First-principles data

crystal & space group & case & functional & remark & result \\
\hline
titanium (Ti) & P6$_3$/mmc & H trapped at a vacancy, vacancies in equilibrium, under 1 bar of H2, if no compound forms & RPBE on rescaled r2SCAN geometries & not checked against measurements & log10 of the hydrogen solubility (atoms per host atom) at 100 °C -23.2; log10 of the hydrogen solubility (atoms per host atom) at 400 °C -14.1; log10 of the hydrogen solubility (atoms per host atom) at 800 °C -9.8 \\
the aqueous cleavage of the Si-O bond of SiF3-OSiF3 (a cluster model of SiO2) by water & - & 3 further explicit waters, in pure water, associative path & ωB97M-V/SMD//B3LYP-D4 & this method missed its lab check & gas-phase electronic term ΔE‡_gas of the Gibbs energy of activation at 25 °C 20.2 kJ/mol; contribution of implicit solvation to the free energy of activation at 25 °C 32.7 kJ/mol; ZPE contribution to ΔG‡ at 25 °C -15.6 kJ/mol; thermal contribution to the activation enthalpy (excluding zero-point energy) at 25 °C 1.7 kJ/mol; entropy correction (-TΔS) to the Gibbs activation energy at 25 °C -6.1 kJ/mol \\
silicon nitride (Si$_3$N$_4$) & P6$_3$/m & β-Si3N4-type structure, in tension along [2-1-13], other stresses relaxed & DFT-r2SCAN & - & tensile stress (true) at 15% extension 42.2 GPa; tensile stress (true) at 17.5% extension 46.9 GPa; tensile stress (true) at 19.2% extension 49.0 GPa; tensile stress (true) at 20% extension 48.7 GPa \\
a free-standing (010) film of 6 cation layers cut from monoclinic (P21/c) HfO2 & - & with 1 × (3 O replaced by 2 N) on each face per 26 Å² cell & r2SCAN+rVV10 & not checked against measurements & mean Bader charge of the cations in cation layer 1, counted inward from the surface and averaged over the two faces 2.47 e; mean Bader charge of the cations in cation layer 2, counted inward from the surface and averaged over the two faces 2.53 e; mean Bader charge of the cations in cation layer 3, counted inward from the surface and averaged over the two faces 2.65 e \\